{"formula": "Al2Ga2MgZnO8", "sg": "Imm2", "xc": "PBE+D3(BJ)", "remark": "doubtful: it includes the strain energy of another functional's geometry", "AlGaZnO4–AlGaMgO4 mixing energy (Imma endmembers as reference) [meV/atom]": -1.290}